At the DFT-PBEsol level, CdHg2ZnTe4 (P-4m2) (+2% biaxial strain in the (110) plane) shows a volume per atom of 33 Å³ per atom.
According to PET-OMAD-S (machine-learned potential), InGa6P7 (R3m) has an elastic stiffness constant C44 of 35.83 GPa, a Poisson's ratio from the Hill-averaged bulk and shear moduli of 0.268, a Vickers hardness (empirical model) of 6.287 GPa, a longitudinal sound velocity v_l (polycrystalline) of 5.546 km/s, a S-wave velocity of the polycrystalline material of 3.123 km/s and an elastic Debye temperature θ_D of 375.9 K.
According to MACE-MPA-0 (machine-learned potential), ordered Cd0.25Zn0.75Se0.75Te0.25 (Cm) (uniaxial [001] strain of +3%) has a strain energy of 3.755 meV per atom and a uniaxial normal stress (compression negative) of 1.529 GPa.
According to DFT-PBEsol, TaFePtPd (I-4m2) has a volume per atom of 14 Å³ per atom.
At the DFT (r2SCAN) level, Ga2Al2N3As (P3m1) (at 10 GPa) shows a volume per atom of 12 Å³ per atom.
According to PET-OMAD-S (machine-learned potential), Al3NPAs (P3m1) (uniaxial [1-100] strain of -1%) has a lowest q = 0 optical phonon frequency ν_opt (minus sign if imaginary) of 47.18 cm⁻¹.
At the hybrid DFT (HSE06) level, ordered AuGaTe1.5Se0.5 (C2) shows an E_form of -0.3 eV per atom.
According to DFT (LDA), Ge4RuP4 (P1) has a hole effective mass (harmonic mean over directions) of 1.104 m₀.
At the DFT-PBEsol level, RbKScF5 (Pmmm) shows an effective mass of electrons of 0.59 m₀.
According to DFT-PBEsol, V2NiCu (P4/mmm) has a density of states within about 0.2 eV of the Fermi energy of 0.972 states/eV per atom, an average band velocity magnitude at E_F of 3.376 10⁵ m/s, a Voigt–Reuss–Hill shear modulus of 70.96 GPa, a VRH-averaged elastic modulus E of 190.9 GPa, an elastic stiffness constant C11 of 359.6 GPa and an elastic stiffness constant C12 of 85.20 GPa.
According to rVV10, Al2ZrN2 (R-3m) has a volume per atom of 12 Å³ per atom.
At the hybrid DFT (HSE06) level, SrAg5 (P6/mmm) (+1.5% biaxial strain parallel to (11-20)) shows a lowest q = 0 optical phonon frequency ν_opt (minus sign if imaginary) of 46.23 cm⁻¹.
At the rVV10 level, Bi2Te5 (C2/m) shows a cell parameter a of 14.77 Å, a lattice parameter b of 4.394 Å, a unit-cell edge length c of 9.812 Å, a mass per unit volume of 6.824 g/cm³, a nearest-neighbor distance averaged over all atoms of 3.032 Å and an angle between the a and c axes of the conventional cell of 126.2 degrees.
At the DFT (LDA) level, Cs2Cd2SnTe4 (C2/m) (-3% uniaxial strain along [100]) shows a volume per atom of 34 Å³ per atom.
At the M08-HX level, Zn5NiO6 (C2/m) (+3% shear, axes [100] and [010]) shows a calculated energy band gap of 6.8 eV.
According to LDA (VWN), CaPtGa (P63/mmc) has a density of states within about 0.2 eV of the Fermi energy of 0.610 states/eV per atom.